{"formula": "W at the Σ3 (110) twist grain boundary in bcc Mo", "case": "substituting for Mo, 1.19 solute atoms per nm²", "xc": "r²SCAN", "remark": "the solute's site lies off the boundary plane", "minimum W–Mo separation [Å]": 2.71, "QTAIM (Bader) atomic charge of the W solute [e]": -0.14, "expansion normal to the boundary relative to the clean boundary [Å]": 0.00}
{"formula": "SnAuMgLi", "sg": "F-43m", "case": "at the r2SCAN equilibrium geometry", "xc": "r²SCAN", "remark": "the lattice has imaginary phonons at 295 K in one or more functionals", "G/A (ballistic) across (001) [×10¹⁵ S/m²]": 0.235, "G/A (ballistic) across (110) [×10¹⁵ S/m²]": 0.235, "G/A (ballistic) across (111) [×10¹⁵ S/m²]": 0.243}